Calculations on tetragonal RbCl2F (space group P4/mmm) with EV93 yield an electron effective mass m* of 0.65 mₑ. With HSE06+D3, we obtain for a sheet of LiScI4 (space group C2/m) (2 layers) (remark: doubtful) an electron effective mass m* of 0.73 mₑ. Calculations on monoclinic YSc3Al4O12 (space group Pm) with r2SCAN+D3(BJ)-ATM (remark: doubtful) yield an electron effective mass m* of 3.54 mₑ. Calculations on tetragonal ordered BeSe0.5Te0.5 (space group I-42d) with GLLB-SC (remark: doubtful) yield an electron effective mass m* of 0.35 mₑ. Calculations on a two-dimensional crystal of orthorhombic PbO (space group Pnma) (1L) with LAK yield an electron effective mass m* of 0.35 mₑ. With HSE, we obtain for Mg2ZnHgSe2Te2 (space group Amm2) an electron effective mass m* of 0.13 mₑ. With DFT-LDA, we obtain for Be2Ge2PSbAs2 (space group C2) (remark: doubtful: the gap is so narrow that the bands may be inverted) an electron effective mass m* of 0.29 mₑ. With rev-vdW-DF2, we obtain for a two-dimensional crystal of trigonal ordered GaTe0.5S0.5 (space group P-3m1) (1L) an electron effective mass m* of 0.19 mₑ. With r²SCAN, we obtain for orthorhombic CuCd2GaSe4 (space group Pmn2_1) an electron effective mass m* of 0.08 mₑ. With r2SCAN+D3(BJ), we obtain for triclinic SnAu2F8 (space group P-1) (remark: doubtful) an electron effective mass m* of 3.65 mₑ. With GGA-PBEsol, we obtain for triclinic BeZnHg3Te5 (space group P1) an electron effective mass m* of 0.03 mₑ. Calculations on a sheet of SrPbZn2O2S2 (space group P3m1) (1 layer) with TASK yield an electron effective mass m* of 0.65 mₑ. Calculations on orthorhombic CsK3Sc4Te8 (space group Imm2) with r²SCAN (remark: doubtful) yield an electron effective mass m* of 0.69 mₑ. Calculations on triclinic NbSeSI2 (space group P-1) with optB88-vdW yield an electron effective mass m* of 1.21 mₑ. With r²SCAN, we obtain for orthorhombic Sr2ZnSbP (space group Ima2) an electron effective mass m* of 0.59 mₑ. Calculations on LaAuAsH (space group P3m1) with GGA-PBEsol (remark: doubtful: the gap is so narrow that the bands may be inverted) yield an electron effective mass m* of 0.65 mₑ. Calculations on CuCoS2 (space group R-3m) with HSE yield an electron effective mass m* of 0.49 mₑ. Calculations on monoclinic CuHg2AlTe3Se (space group Pc) with r²SCAN yield an electron effective mass m* of 0.05 mₑ. With HSE, we obtain for hexagonal LaScO3 (space group P-6m2) an electron effective mass m* of 0.51 mₑ. With MS2, we obtain for monoclinic SrV2O6 (space group C2/m) (remark: doubtful) an electron effective mass m* of 1.72 mₑ. With SCAN+rVV10, we obtain for monoclinic Cr2AsPS8 (space group Cm) (remark: doubtful) an electron effective mass m* of 0.57 mₑ. Calculations on triclinic Ba2PN3 (space group P-1) with HISS+SOC yield an electron effective mass m* of 0.68 mₑ. With r2SCAN+SOC, we obtain for tetragonal Cs2GeI4 (space group I4/mmm) an electron effective mass m* of 0.14 mₑ. With r2SCAN+D3(BJ), we obtain for rhombohedral Cs2InBiI6 (space group R-3) an electron effective mass m* of 0.15 mₑ.